| crystal | space group | case | method | remark | IP (DD-RSH-CAM) [eV] | electron affinity (EA) from the DD-RSH-CAM hybrid functional [eV] |
|---|---|---|---|---|---|---|
| (010) Sr2AlHF6 surface | Pnma | - | DD-RSH-CAM, as a correction to r2SCAN+rVV10 | - | 8.03 | -0.72 |
| (001) RbK2NaMg6Sn2O12 surface | C2/m | - | DD-RSH-CAM, as a correction to r2SCAN+rVV10 | - | 2.63 | -4.22 |
| (001) RbKPdTeO5 surface | Pmmn | - | DD-RSH-CAM, as a correction to r2SCAN | - | 4.25 | -1.17 |
| (001) CsAl2SbTe2 surface | P-4m2 | - | DD-RSH-CAM, as a correction to r2SCAN+rVV10 | - | 2.00 | -0.08 |
| Y3ScO6 | R-3 | (21-34) surface | DD-RSH-CAM, as a correction to r2SCAN | about 0.3 eV less on a face of like energy | 7.13 | -0.44 |
| LaAc3O6 | P-3m1 | (02-21) surface | DD-RSH-CAM, as a correction to r2SCAN | - | 6.18 | -0.03 |
| (10-10) LuBi3O6 surface | R-3 | - | DD-RSH-CAM, as a correction to r2SCAN | a learned potential puts a cut that couldn't be used 0.12 J/m² lower | 5.99 | 1.65 |
| (10-10) Cd(OH)Cl surface | P63mc | - | DD-RSH-CAM, as a correction to r2SCAN+rVV10 | - | 9.47 | 3.79 |
| (0001) CsNaLu2Te4 surface | P63/mmc | - | DD-RSH-CAM, as a correction to r2SCAN+rVV10 | about 1.8 eV more on a face of like energy | 1.69 | -0.56 |